When the reaction Si-O + H2O → Si-OH + H-O of one molecule with one Si-O bond in amorphous SiO$_2$ structure of typical density obtained via bond-switching moves (before reaction, molecule adjacent to a single bond of length 1.62 Å selected for low TS energy, target Si bound to 4 O, departing O bound to 2 Si with a bond angle of 122°) is calculated with r2SCAN+rVV10 (remark: the glass is a bond-switching model), the Si···O separation of the attacked centre and the leaving atom is 1.65 Å, the distance of the molecule's oxygen atom from the attacked silicon atom is 2.03 Å, the internuclear distance r from the transferred H to the O of the attacking molecule is 0.98 Å and the d(O_leaving–H_transferred) is 2.13 Å.
We ran r2SCAN+rVV10 on the reaction Si-O + NH3 → Si-NH2 + H-O of one molecule with one Si-O bond in organosilicate glass (SiCOH) with two methyl groups to three Si (modelled as Si27C18O45H54) (at one 1.63 Å bond picked for a low product, with the attacked Si bonded to 3 O and 1 C, and the leaving O to 2 Si at an angle of 138° to the bond, with the molecule beside it, before it reacts) (remark: the glass is a bond-switching model) and found that its Si···O separation of the attacked centre and the leaving atom is 1.70 Å, its distance of the molecule's nitrogen atom from the attacked silicon atom is 2.13 Å, its internuclear distance r from the transferred H to the N of the attacking molecule is 1.02 Å and its d(O_leaving–H_transferred) is 2.55 Å.
We ran r2SCAN+rVV10 on the reaction Si-O + H2O → Si-OH + H-O of one molecule with one Si-O bond in amorphous Hf$_2$Si$_2$O$_5$N$_2$ network (pre-reaction complex at one representative 1.59 Å Si–O bond, attacked Si coordinated by 3 O and 1 N, leaving O by 2 Si, Si–O–Si angle 171°) (remark: a learned potential made the glass; other bonds change too) and found that its Si···O separation of the attacked centre and the leaving atom is 1.59 Å, its distance of the molecule's oxygen atom from the attacked silicon atom is 4.54 Å, its internuclear distance r from the transferred H to the O of the attacking molecule is 1.03 Å and its d(O_leaving–H_transferred) is 3.25 Å.
When the reaction Si-O + H2O → Si-OH + H-O of one molecule with one Si-O bond in Si$_{32}$P$_4$O$_{74}$ model of phosphosilicate glass with one phosphorus atom per eight silicon atoms (product of attack on a representative 1.62 Å Si–O bond, attacked Si initially coordinated by 4 O, leaving O by 2 Si at 148° to that bond) is calculated with r2SCAN+rVV10 (remark: the glass is a bond-switching model), the Si···O separation of the attacked centre and the leaving atom is 3.18 Å, the distance of the molecule's oxygen atom from the attacked silicon atom is 1.63 Å, the internuclear distance r from the transferred H to the O of the attacking molecule is 2.05 Å and the d(O_leaving–H_transferred) is 0.96 Å.
We ran r2SCAN+rVV10 on the reaction Si-O + HF → Si-F + H-O of one molecule with one Si-O bond in amorphous Al$_2$SiO$_5$ network (at one 1.58 Å bond picked for a low transition state, with the attacked Si bonded to 4 O, and the leaving O to 1 Si and 1 Al at an angle of 142° to the bond, with the molecule beside it, before it reacts) (remark: a learned potential made the glass) and found that its Si···O separation of the attacked centre and the leaving atom is 1.57 Å, its distance of the molecule's fluorine atom from the attacked silicon atom is 3.89 Å, its internuclear distance r from the transferred H to the F of the attacking molecule is 0.99 Å and its d(O_leaving–H_transferred) is 2.59 Å.
When the reaction Si-OH + H2O → Si-OH + H2O of one molecule with one Si-OH bond in amorphous SiO2 with one OH group to six Si (modelled as Si36O75H6) (at one 1.62 Å bond picked for a low product, with the attacked Si bonded to 4 O, and the leaving O to 1 H and 1 Si at an angle of 116° to the bond, with the molecule beside it, before it reacts) is calculated with r2SCAN+rVV10 (remark: the glass is a bond-switching model), the Si···O separation of the attacked centre and the leaving atom is 1.67 Å, the distance of the molecule's oxygen atom from the attacked silicon atom is 1.95 Å, the internuclear distance r from the transferred H to the O of the attacking molecule is 0.98 Å and the d(O_leaving–H_transferred) is 2.60 Å.
When the reaction Si-O + NH3 → Si-NH2 + H-O of one molecule with one Si-O bond in amorphous Si$_2$N$_2$O network (after reaction at a typical Si–O bond with length 1.61 Å and Si–O–Si angle 122°, attacked Si initially having 3 O and 1 N neighbors, leaving O having 2 Si) is calculated with r2SCAN+rVV10 (remark: a learned potential made the glass; other bonds change too; the attacked bond doesn't fully break), the Si···O separation of the attacked centre and the leaving atom is 1.74 Å, the distance of the molecule's nitrogen atom from the attacked silicon atom is 2.00 Å, the internuclear distance r from the transferred H to the N of the attacking molecule is 3.07 Å and the d(O_leaving–H_transferred) is 0.99 Å.
When the reaction Si-O + H2O → Si-OH + H-O of one molecule with one Si-O bond in OSG (SiCOH) with one methyl group per Si atom (modeled as Si$_{22}$C$_{22}$O$_{33}$H$_{66}$) (in the pre-reaction complex at one 1.62 Å bond selected for its low-energy transition state, attacked Si coordinated to 3 O and 1 C, leaving O to 2 Si at 152° to that bond) is calculated with r2SCAN+rVV10 (remark: the glass is a bond-switching model), the Si···O separation of the attacked centre and the leaving atom is 1.61 Å, the distance of the molecule's oxygen atom from the attacked silicon atom is 3.15 Å, the internuclear distance r from the transferred H to the O of the attacking molecule is 0.97 Å and the d(O_leaving–H_transferred) is 2.86 Å.